Simulation summary

Crystal & Case & Method & Result \\
\hline
first intermediate in the aqueous cleavage of the Ge-O bond of Ge(OH)2F-OGe(OH)3 (a cluster model of GeO2) by F⁻ & 3 further explicit waters, etchant at 1 mol/L, associative path; at this point: adduct & ωB97M-V/SMD//B3LYP-D4 & Ge-O Wiberg bond order (bond to the leaving group) 0.71; intrinsic atomic orbital charge on the central Ge 1.79 e; intrinsic atomic orbital charge on the leaving O -0.94 e \\
first activated complex formed as HCl splits the germanium–oxygen bond of GeCl$_{2}$(OH)-OGeH$_{3}$ (a cluster mimicking GeO$_{2}$) in aqueous solution & 3 further explicit waters, etchant at 1 mol/L, its parts already together, associative path; at this point: Ge-Cl forms & ωB97M-V/SMD//B3LYP-D4 & Ge-O Wiberg bond order (bond to the leaving group) 0.76; intrinsic atomic orbital charge on the central Ge 1.36 e; intrinsic atomic orbital charge on the leaving O -0.89 e; Ge-Cl Wiberg bond order (forming bond) 0.27 \\
third transition state in the aqueous cleavage of the Ge-O bond of Ge(OH)3-OH by HCl & 3 further explicit waters, etchant at 1 mol/L, its parts already together, associative path; at this point: Ge-O breaks & ωB97M-V/SMD//B3LYP-D4 & Ge-O Wiberg bond order (bond to the leaving group) 0.11; intrinsic atomic orbital charge on the central Ge 1.61 e; intrinsic atomic orbital charge on the leaving O -0.77 e \\
first transition state in the aqueous cleavage of the Ge-O bond of Ge(OH)2F-OSiH3 (a cluster model of SiGe's oxide) by H3PO4 & 3 further explicit waters, etchant at 1 mol/L, associative path; at this point: Ge-O forms & ωB97M-V/SMD//B3LYP-D4 & Ge-O Wiberg bond order (bond to the leaving group) 0.73; intrinsic atomic orbital charge on the central Ge 1.84 e; intrinsic atomic orbital charge on the leaving O -0.96 e; Ge-O Wiberg bond order (forming bond) 0.11 \\
fifth transition state in the aqueous cleavage of the Ge-O bond of Ge(OH)3-OSiH3 (a cluster model of SiGe's oxide) by two HF & 3 further explicit waters, etchant at 1 mol/L, its parts already together, associative path; at this point: Ge-O breaks & ωB97M-V/SMD//B3LYP-D4 & Ge-O Wiberg bond order (bond to the leaving group) 0.09; intrinsic atomic orbital charge on the central Ge 1.81 e; intrinsic atomic orbital charge on the leaving O -0.90 e \\
second transition state for Ge–O bond cleavage in the GeO$_{2}$ cluster model Ge(OH)$_{2}$F-OGe(OH)$_{3}$ by HF and H$_{3}$O⁺ in aqueous solution & 3 further explicit waters, etchant at 1 mol/L, its parts already together, associative path; at this point: H transfer & ωB97M-V/SMD//B3LYP-D4 & Ge-O Wiberg bond order (bond to the leaving group) 0.47; intrinsic atomic orbital charge on the central Ge 1.84 e; intrinsic atomic orbital charge on the leaving O -0.84 e \\
second transition state in the aqueous cleavage of the Ge-O bond of Ge(OH)2F-OSiH3 (a cluster model of SiGe's oxide) by F⁻ & 3 further explicit waters, etchant at 1 mol/L, associative path; at this point: Ge-O forms & ωB97M-V/SMD//B3LYP-D4 & Ge-O Wiberg bond order (bond to the leaving group) 0.65; intrinsic atomic orbital charge on the central Ge 1.78 e; intrinsic atomic orbital charge on the leaving O -1.00 e; Ge-O Wiberg bond order (forming bond) 0.11 \\
first transition state in the aqueous cleavage of the Ge-O bond of Ge(OH)3-OSi(OH)3 (a cluster model of SiGe's oxide) by OH⁻ & 3 further explicit waters, etchant at 1 mol/L, associative path; at this point: Ge-O forms and H transfer & ωB97M-V/SMD//B3LYP-D4 & Ge-O Wiberg bond order (bond to the leaving group) 0.67; intrinsic atomic orbital charge on the central Ge 1.72 e; intrinsic atomic orbital charge on the leaving O -1.01 e; Ge-O Wiberg bond order (forming bond) 0.39 \\
second intermediate in the aqueous cleavage of the Ge-O bond of Ge(OH)3-OSiH3 (a cluster model of SiGe's oxide) by HCl & 3 further explicit waters, etchant at 1 mol/L, its parts already together, associative path; at this point: adduct & ωB97M-V/SMD//B3LYP-D4 & Ge-O Wiberg bond order (bond to the leaving group) 0.38; intrinsic atomic orbital charge on the central Ge 1.60 e; intrinsic atomic orbital charge on the leaving O -0.84 e; Ge-Cl Wiberg bond order (new bond) 0.67 \\
the first transition state in the aqueous cleavage of the Ge-O bond of Ge(OH)3-OGe(OH)3 (a cluster model of GeO2) by HF2⁻ with NH4⁺ & 3 further explicit waters, etchant at 1 mol/L, its parts already together, associative path; at this point: Ge-F forms & ωB97M-V/SMD//B3LYP-D4 & Ge-O Wiberg bond order (bond to the leaving group) 0.74; intrinsic atomic orbital charge on the central Ge 1.76 e; intrinsic atomic orbital charge on the leaving O -0.94 e; Ge-F Wiberg bond order (forming bond) 0.16 \\
third intermediate in the aqueous cleavage of the Ge-O bond of Ge(OH)3-OSiH3 (a cluster model of SiGe's oxide) by H2SO4 & 3 further explicit waters, etchant at 1 mol/L, its parts already together, associative path; at this point: adduct & ωB97M-V/SMD//B3LYP-D4 & Ge-O Wiberg bond order (bond to the leaving group) 0.37; intrinsic atomic orbital charge on the central Ge 1.73 e; intrinsic atomic orbital charge on the leaving O -0.82 e \\
third transition state (TS3) on the pathway in which OH⁻ attacks GeCl$_{2}$(OH)-OGeH$_{3}$ (a cluster representing GeO$_{2}$) in water and cleaves its Ge–O bond & 3 further explicit waters, etchant at 1 mol/L, associative path; at this point: 3 H transfers & ωB97M-V/SMD//B3LYP-D4 & Ge-O Wiberg bond order (bond to the leaving group) 0.58; intrinsic atomic orbital charge on the central Ge 1.49 e; intrinsic atomic orbital charge on the leaving O -0.91 e \\
second transition state in the aqueous cleavage of the Ge-O bond of GeH(GeH3)2-OH (a cluster model of germanium) by HF2⁻ & 3 further explicit waters, etchant at 1 mol/L, associative path; at this point: 2 H transfers & ωB97M-V/SMD//B3LYP-D4 & Ge-O Wiberg bond order (bond to the leaving group) 0.45; intrinsic atomic orbital charge on the central Ge 0.57 e; intrinsic atomic orbital charge on the leaving O -0.81 e \\
reaction intermediate for Ge–O bond cleavage by F⁻ in Ge(OGeH$_{3}$)(OH)$_{2}$-OGeH$_{3}$ (GeO$_{2}$ cluster model) in aqueous solution & 3 further explicit waters, etchant at 1 mol/L, associative path; at this point: adduct & ωB97M-V/SMD//B3LYP-D4 & Ge-O Wiberg bond order (bond to the leaving group) 0.68; intrinsic atomic orbital charge on the central Ge 1.73 e; intrinsic atomic orbital charge on the leaving O -0.92 e; Ge-F Wiberg bond order (new bond) 0.43 \\
GeF$_{3}$-OSiH$_{3}$(aq) & reactant, before attack at the bond written as a dash & ωB97M-V/SMD//B3LYP-D4 & Ge-O Wiberg bond order (bond to the leaving group) 0.84; intrinsic atomic orbital charge on the central Ge 2.02 e; intrinsic atomic orbital charge on the leaving O -0.96 e; HOMO energy -11.605 eV; LUMO energy (may be a diffuse state) 0.129 eV \\
transition state 1 of the Ge(OH)$_{3}$-OGe(OH)$_{3}$ + HF$_{2}$⁻ reaction in water (Ge–O scission, cluster model of GeO$_{2}$) & 3 further explicit waters, etchant at 1 mol/L, associative path; at this point: Ge-F forms & ωB97M-V/SMD//B3LYP-D4 & Ge-O Wiberg bond order (bond to the leaving group) 0.74; intrinsic atomic orbital charge on the central Ge 1.76 e; intrinsic atomic orbital charge on the leaving O -0.94 e; Ge-F Wiberg bond order (forming bond) 0.18 \\